MgCd2Zn3S6 (space group P3m1, trigonal), P3m1 configuration, 29% heteroatomic pairs; PET-MAD-S 1.6+D3(BJ) (machine-learned potential); energy relative to the P3m1 order with 14% unlike pairs 2.764 meV/atom